DFT results

PbBi6O12 in R-3 by DFT (r2SCAN) => μ_Bi 0.03 μ_B
RhPd2In3 in P4/mmm by DFT (r2SCAN) => μ_Rh 0.13 μ_B
CuAmCl6 in C2/m by r²SCAN+rVV10 => μ_Cu -0.62 μ_B, μ_Am 5.19 μ_B
Ag2CuHF6 in Pmn21 by r²SCAN+U => μ_Ag -0.31 μ_B, μ_Cu 0.75 μ_B